Computed values

compound, case, functional, remark, result
amorphous InGaZnO4 of low density (5.24 g/cm³), "O atom (bonded to 2 Ga and 1 Zn at 1.83 to 2.03 Å), defect-free, quenched sample 4", LAK on r2SCAN geometries, "such values missed their lab check; a learned potential made the glass; the sign means little, as η is near 1", electric quadrupole coupling constant C_Q of the O-17 nucleus -3.72 MHz
amorphous In-Ga-Zn oxide (In:Ga:Zn = 1:1:2), "O atom (bonded to 1 In and 2 Ga; 3.05 Å from the defect) at an O vacancy holding one H (charge +1; as H on metal; the missing O was bonded to 1 In, 1 Ga and 2 Zn; nearest metals In at 2.0 Å, Zn at 2.3 Å, Zn at 2.4 Å, Ga at 2.7 Å and Zn at 3.5 Å)", LAK on r2SCAN geometries, such values missed their lab check; a learned potential made the glass; includes a lasting rearrangement of the glass, electric quadrupole coupling constant C_Q of the O-17 nucleus 5.26 MHz
amorphous indium gallium zinc oxide with an atomic ratio of In:Ga:Zn = 4:1:1, "O atom (bonded to 3 In and 1 Ga; 3.09 Å from the defect) at an O vacancy holding one H (charge +1; as H on metal; the missing O was bonded to 2 In, 1 Ga and 1 Zn; nearest metals Ga at 2.0 Å, Zn at 2.2 Å, In at 2.4 Å, In at 2.6 Å and In at 2.8 Å)", HSE06 on r2SCAN geometries, such values missed their lab check; a learned potential made the glass, electric quadrupole coupling constant C_Q of the O-17 nucleus 3.28 MHz
amorphous indium gallium zinc oxide with an atomic ratio of In:Ga:Zn = 1:2:1, "O atom (bonded to 3 In and 1 Zn at 1.98 to 2.27 Å), melt-quench model no. 1, without defects", LAK on r2SCAN geometries, such values missed their lab check; a learned potential made the glass, electric quadrupole coupling constant C_Q of the O-17 nucleus -1.42 MHz
amorphous In-Ga-Zn oxide (In:Ga:Zn = 3:1:2), "O atom (bonded to 2 In and 2 Zn at 2.02 to 2.23 Å), defect-free, quenched sample 2", HSE06 on r2SCAN geometries, such values missed their lab check; a learned potential made the glass, electric quadrupole coupling constant C_Q of the O-17 nucleus 4.20 MHz
amorphous indium gallium zinc oxide with an atomic ratio of In:Ga:Zn = 3:2:1, "O atom (bonded to 2 Ga and 1 Zn; 3.27 Å from the defect) at an O vacancy (charge 0; the missing O was bonded to 2 In, 1 Ga and 1 Zn; nearest metals Zn at 1.7 Å, Ga at 1.7 Å, In at 2.6 Å, In at 3.0 Å and In at 3.7 Å)", r2SCAN, such values missed their lab check; a learned potential made the glass, electric quadrupole coupling constant C_Q of the O-17 nucleus 4.46 MHz; EFG asymmetry parameter η 0.36
amorphous indium gallium zinc oxide with an atomic ratio of In:Ga:Zn = 4:2:3, "O atom (bonded to 4 In at 2.18 to 2.21 Å), melt-quench model no. 4, without defects", HSE06 on r2SCAN geometries, such values missed their lab check; a learned potential made the glass, electric quadrupole coupling constant C_Q of the O-17 nucleus 1.50 MHz
amorphous indium gallium zinc oxide with an atomic ratio of In:Ga:Zn = 3:1:1, "O atom (bonded to 3 In and 1 Ga; 2.77 Å from the defect) at an O vacancy holding one H (charge -1; as H on metal; the missing O was bonded to 2 In and 1 Zn; nearest metals In at 1.6 Å, In at 2.1 Å, In at 2.2 Å, Zn at 2.6 Å and Zn at 3.1 Å)", HSE06 on r2SCAN geometries, "such values missed their lab check; a learned potential made the glass; it may ionize in a larger cell; metals trap two of the electrons, and in HSE06 such forms are almost never as stable as charge +1", electric quadrupole coupling constant C_Q of the O-17 nucleus -2.11 MHz